wurtzite InAs (P63mc): calculated and measured properties

### Lattice constant a
| source | value | notes |
|---|---|---|
| PBEsol | 4.297 Å | calculated |
| HSE06 | 4.311 Å | calculated |
| r2SCAN | 4.31 Å | calculated |
| PBE | 4.367 Å | calculated |
| LDA | 4.252 Å | calculated |
| lab | 4.274 Å | wurtzite |